Computed values

Calculations on MoO(OH)Cl₂ adsorbed on the Si-terminated Mo₅Si₃(110) surface with r2SCAN+rVV10//rev-vdW-DF2 (remark: the same calculation in rev-vdW-DF2 missed its lab check; a bond is so stretched that an adsorbate may be little more than its pieces; some starts fell apart, so it may be short-lived) yield a ΔE_f [Mo(s), HCl(g), H₂O(g), H₂(g) reference] of -4.12 eV.
With PBEsol on HSE06 geometries, we obtain for vanadium at an interstitial site in silicon (charge +2, spin 3/2, about Td symmetry, nucleus: Si with 4 Si at 2.35 to 2.36 Å, 6.09 Å from the atom with the most spin, mean of 24 alike) (remark: the isotropic part lacks core polarization) an isotropic HFCC of ²⁹Si of -0.97 MHz and a ²⁹Si dipolar hyperfine coupling T (A∥ = a_iso + 2T) of -0.26 MHz.
Calculations on the reaction CH₃NH* → CH₂NH* + H* on Ru/Si-terminated CsCl-type RuSi(110) with r2SCAN+rVV10//rev-vdW-DF2 (remark: not checked against measurements) yield a reaction energy with each species adsorbed separately of 0.38 eV.
With HSE06 hybrid DFT, we obtain for phosphorus substituting for silicon next to a missing oxygen atom in α-quartz silica (total spin moment of 0 μB in the +1 charge state and 1 μB in the 0 charge state, with a metastable structure in the 0 charge state) a mass-weighted lattice relaxation ΔQ between the +1 and 0 charge states of 5.69 amu^½ Å and a largest atomic displacement between the +1 and 0 charge states of 0.59 Å.
With HSE06 hybrid DFT, we obtain for a missing strontium atom next to hydrogen at an interstitial site in tetragonal strontium titanate in I4/mcm, tetragonal (charge 0, spin 1/2, about C1 symmetry, nucleus: O with 2 Ti at 2.06 to 2.09 Å and 2 Sr at 2.69 to 2.78 Å, with the most spin) (remark: this charge is never the stable one; some of the distortion may be the host's own) a N_p↑ − N_p↓ in the atom's PAW sphere of 0.644 electrons.
Calculations on an In atom (neighbours O at 2.05, 2.07, 2.10, 2.13 and 2.32 Å; nearest metal In at 3.20 Å; 4.96 Å from the defect) at an O vacancy holding one H (charge 0; as H on metal; the missing O was bonded to 2 Ga and 1 Zn; nearest metals Ga at 1.7 Å, Ga at 1.8 Å, Zn at 2.0 Å, Ga at 3.5 Å and Zn at 3.6 Å) in amorphous multicomponent oxide with In, Ga and Zn cations in a mole ratio of 1:3:2 with r2SCAN meta-GGA (remark: not checked against measurements; a learned potential made the glass; this method's Ga and In couplings were 30 to 70% too small in two measured radicals; the isotropic part lacks core polarization; this form is never the stable one in HSE06) yield a Fermi contact term for ¹¹⁵In of 81.9 MHz, a smallest-magnitude principal value of the ¹¹⁵In hyperfine tensor of 78.1 MHz, a middle eigenvalue of the In-115 hyperfine matrix (ordered by magnitude) of 78.2 MHz and a ¹¹⁵In hyperfine coupling tensor principal component (largest in magnitude) of 89.4 MHz.
Calculations on the fcc Cu Σ9 (221)[1-10] symmetrical tilt grain boundary containing Zn (solute in place of Cu, solute density per area 1.3 nm⁻²) with PBEsol + Landauer transport (remark: the same calculation in r2SCAN missed its lab check on pure metals' clean boundaries; may not be converged) yield a Δγ_GB (specific resistance change from the clean GB) of -0.007 fΩ m², a specific resistance of 0.240 fΩ m², a mean probability of electron backscattering at the interface of 21.5 % and a conductance per area from the Landauer formula of 0.8953 ×10¹⁵ S/m².
With r2SCAN meta-GGA, we obtain for the V_Al–N complex in ruthenium aluminide in Pm-3m, cubic (N coordination: 1 Al + 4 Ru, one Ru atom shifted from Ru site to Al site) (remark: not checked against measurements; the lone vacancy reconstructs, with one Ru atom moved from its own site to a site of Al) an interstitial N–vacancy binding energy without zero-point correction (positive = attractive) of 0.54 eV and a vacancy trapping energy of interstitial nitrogen with zero-point correction (positive when trapping is favorable) of 0.53 eV.
With ωB97M-V//ωB97X-D3(BJ), we obtain for the gas-phase dissociation SiH(NHtBu)⁻ → SiH⁻ + NHtBu (remark: not checked against measurements; more diffuse functions might bind the anion more; the ion is at best metastable) a ΔE_diss(0 K) of 3.16 eV.
With scalar-relativistic MP2, we obtain for the isolated neutral Al–K diatomic system (zero of energy at infinitely separated atoms, lowest electronic state obtained) (remark: not checked against measurements) a pair potential V(r) at r = 2.6 Å of 0.275 eV and a pair potential V(r) at r = 2.8 Å of -0.135 eV.
Calculations on H₂O on an AlN(10-10) slab terminated by one OH per top Al atom and one H per top N atom (associative (non-dissociative) adsorption at 1.08 nm⁻²) with r2SCAN+rVV10 (remark: not checked against measurements; the surface is metastable, as it has a lower form) yield an adsorbate binding energy E_b (more negative = stronger binding) of -0.60 eV.
With PBE0-D3(BJ)//ωB97X-D3(BJ), we obtain for the gas-phase dissociative electron attachment e⁻ + CF2=CH → CF2 + CH⁻ (parent molecule: 2,2-difluorovinyl radical) (remark: not checked against measurements) a thermochemical threshold at 0 K of 3.90 eV.